Computed values

When cubic Pt7Zn (Fm-3m, #225) is calculated with BEEF-vdW, the lowest Γ-point phonon frequency excluding acoustic modes (imaginary reported as negative) is 67.15 cm^-1.
When Rb2CN2 (C2/m) is calculated with PET-MAD-S 1.6 (machine-learned potential), the lowest Γ-point phonon frequency excluding acoustic modes (imaginary reported as negative) is 52.09 cm^-1.
We ran PET-MAD-S 1.6 (machine-learned potential) on tetragonal AgCu5 (P4/mmm, #123) and found that its lowest Γ-point phonon frequency excluding acoustic modes (imaginary reported as negative) is 78.90 cm^-1.
We ran DFT-PBEsol on orthorhombic Mo2SnTi (Ama2, #40) and found that its lowest Γ-point phonon frequency excluding acoustic modes (imaginary reported as negative) is 98.96 cm^-1.